Relaxed structures from a DFT study of the aqueous equilibrium [Ni(C5H7O2)(H2O)4]⁺ + C5H7O2⁻ ⇌ [Ni(C5H7O2)2(H2O)2] + 2 H2O; ligand, in any protonation state: acetylacetonate

They can include metastable forms and fragments. Learned potentials proposed many of the starting structures.

A dissolved species (10 C, 18 H, 1 Ni and 6 O atoms, triplet), relaxed in B3LYP-D4 in a continuum of water:
35
pbc="F F F"
Ni -0.038 0.007 0.022
C -3.472 0.003 2.657
C -2.61 0.307 1.455
O -1.43 -0.174 1.484
C -3.149 1.083 0.408
C -2.485 1.466 -0.775
C -3.22 2.318 -1.781
O -1.287 1.153 -1.084
H -4.478 0.436 2.577
H -2.98 0.391 3.564
H -3.555 -1.09 2.777
H -4.176 1.427 0.529
H -2.663 3.256 -1.938
H -3.247 1.793 -2.75
H -4.245 2.554 -1.468
C 3.182 -2.218 1.866
C 2.426 -1.413 0.836
O 1.23 -1.099 1.148
C 3.071 -1.072 -0.37
C 2.515 -0.337 -1.437
C 3.356 -0.08 -2.663
O 1.333 0.144 -1.465
H 3.219 -1.653 2.812
H 2.633 -3.153 2.07
H 4.204 -2.46 1.547
H 4.098 -1.415 -0.493
H 2.852 -0.508 -3.545
H 4.365 -0.504 -2.581
H 3.431 1.008 -2.831
O -0.841 -1.778 -0.904
O 0.742 1.794 0.96
H -0.356 -1.971 -1.723
H -0.689 -2.553 -0.34
H 1.71 1.761 1.022
H 0.556 2.576 0.416

A dissolved species (10 C, 16 H, 1 Ni and 5 O atoms, triplet), relaxed in B3LYP-D4 in a continuum of water:
32
pbc="F F F"
Ni 0.861 0.342 -0.487
C -1.076 2.1 2.919
C -0.614 1.919 1.496
O 0.2 0.953 1.295
C -1.081 2.801 0.501
C -0.688 2.797 -0.85
C -1.216 3.862 -1.777
O 0.112 1.949 -1.379
H -1.573 1.176 3.259
H -1.765 2.947 3.033
H -0.199 2.253 3.568
H -1.773 3.581 0.815
H -1.898 4.559 -1.272
H -0.369 4.425 -2.202
H -1.74 3.382 -2.619
C 2.71 -3.1 1.262
C 1.696 -2.243 0.547
O 2.024 -1.02 0.38
C 0.485 -2.826 0.12
C -0.563 -2.184 -0.567
C -1.785 -2.98 -0.951
O -0.58 -0.952 -0.912
H 2.918 -2.665 2.253
H 3.658 -3.088 0.698
H 2.374 -4.138 1.384
H 0.348 -3.884 0.341
H -1.92 -2.934 -2.044
H -1.72 -4.029 -0.636
H -2.676 -2.517 -0.495
O 2.01 0.059 -2.242
H 1.554 0.316 -3.06
H 2.286 -0.862 -2.377

A dissolved species (10 C, 18 H, 1 Ni and 6 O atoms, triplet), relaxed in B3LYP-D4 in a continuum of water:
35
pbc="F F F"
Ni -0.357 -0.114 -0.878
C 0.91 -2.888 2.19
C 0.934 -2.063 0.925
O -0.1 -1.349 0.71
C 2.068 -2.135 0.088
C 2.265 -1.44 -1.123
C 3.55 -1.653 -1.886
O 1.436 -0.625 -1.65
H 0.03 -3.553 2.173
H 0.791 -2.217 3.056
H 1.818 -3.491 2.32
H 2.872 -2.796 0.409
H 4.063 -0.685 -2.009
H 3.314 -2.024 -2.897
H 4.225 -2.361 -1.389
C 0.606 3.376 1.489
C -0.211 2.296 0.821
O 0.445 1.467 0.108
C -1.607 2.277 1.022
C -2.524 1.353 0.48
C -3.99 1.505 0.802
O -2.223 0.374 -0.281
H 1.151 3.947 0.719
H 1.363 2.908 2.139
H -0.008 4.064 2.084
H -2.02 3.059 1.659
H -4.193 2.358 1.463
H -4.556 1.629 -0.136
H -4.355 0.58 1.278
O -0.678 1.119 -2.628
O -1.224 -1.743 -2.016
H -1.016 1.994 -2.379
H 0.159 1.297 -3.085
H -2.153 -1.882 -1.771
H -0.785 -2.584 -1.808

A dissolved species (10 C, 18 H, 1 Ni and 6 O atoms, triplet), relaxed in B3LYP-D4 in a continuum of water:
35
pbc="F F F"
Ni -0.404 -0.153 -0.841
C 0.875 -2.872 2.268
C 0.892 -2.077 0.985
O -0.15 -1.379 0.753
C 2.026 -2.158 0.149
C 2.211 -1.497 -1.082
C 3.491 -1.727 -1.849
O 1.375 -0.702 -1.627
H 0.002 -3.545 2.267
H 0.748 -2.182 3.119
H 1.789 -3.462 2.414
H 2.837 -2.803 0.485
H 3.249 -2.133 -2.845
H 4.176 -2.413 -1.335
H 3.997 -0.76 -2.009
C 0.676 3.335 1.478
C -0.177 2.27 0.832
O 0.448 1.419 0.117
C -1.57 2.286 1.055
C -2.516 1.381 0.531
C -3.974 1.572 0.87
O -2.249 0.388 -0.225
H 0.089 4.04 2.08
H 1.218 3.89 0.694
H 1.435 2.855 2.117
H -1.955 3.082 1.691
H -4.146 2.433 1.529
H -4.548 1.706 -0.061
H -4.357 0.659 1.356
O -0.723 1.056 -2.607
O -1.331 -1.799 -1.906
H -1.049 1.94 -2.374
H 0.112 1.214 -3.075
H -0.645 -2.37 -2.287
H -1.851 -1.496 -2.667

A dissolved species with 12 outer waters (10 C, 42 H, 1 Ni and 18 O atoms, triplet), relaxed in B3LYP-D4 in a continuum of water:
71
pbc="F F F"
Ni 0.24 0.083 -0.027
C 1.03 -2.021 3.68
C 1.2 -1.559 2.256
O 0.183 -1.008 1.714
C 2.434 -1.778 1.61
C 2.731 -1.515 0.264
C 4.075 -1.908 -0.287
O 1.926 -0.961 -0.572
H 0.286 -2.833 3.708
H 0.631 -1.195 4.289
H 1.969 -2.383 4.115
H 3.217 -2.253 2.2
H 4.615 -0.997 -0.595
H 3.934 -2.52 -1.192
H 4.683 -2.46 0.44
C 2.04 2.963 2.654
C 0.978 2.229 1.876
O 1.395 1.47 0.938
C -0.378 2.437 2.204
C -1.489 1.924 1.511
C -2.873 2.374 1.898
O -1.424 1.099 0.534
H 2.576 3.647 1.976
H 2.779 2.238 3.032
H 1.626 3.539 3.491
H -0.585 3.114 3.032
H -2.874 3.013 2.79
H -3.317 2.932 1.057
H -3.511 1.492 2.07
O 0.376 1.236 -1.819
O -1.035 -1.302 -1.009
H 0.096 2.174 -1.683
H 1.3 1.224 -2.173
H -1.816 -1.628 -0.479
H -0.534 -2.077 -1.351
O -1.514 0.018 -3.364
H -0.786 0.599 -3.042
H -1.574 -0.596 -2.596
O 0.792 -2.945 -2.253
H 0.618 -2.576 -3.148
H 1.38 -2.291 -1.825
O -2.238 -1.207 2.845
H -1.318 -1.075 2.487
H -2.527 -0.336 3.153
O -4.982 -0.099 -0.695
H -4.373 0.608 -1.02
H -5.546 0.339 -0.04
O 3.827 2.005 -0.268
H 2.987 1.802 0.206
H 3.686 1.622 -1.154
O -3.228 -1.974 0.373
H -2.987 -1.682 1.282
H -3.879 -1.309 0.046
O 2.888 0.607 -2.59
H 2.663 -0.127 -1.972
H 2.844 0.224 -3.499
O -3.045 1.7 -1.537
H -2.675 1.205 -2.296
H -2.485 1.414 -0.771
O -0.869 3.651 -1.488
H -1.725 3.177 -1.531
H -0.794 3.934 -0.563
O 0.185 -1.687 -4.684
H -0.5 -1.063 -4.33
H -0.243 -2.177 -5.403
O 2.623 -0.5 -5.095
H 1.724 -0.907 -5.032
H 2.547 0.175 -5.786
O -2.438 -3.139 4.814
H -2.368 -2.456 4.106
H -3.152 -3.724 4.521
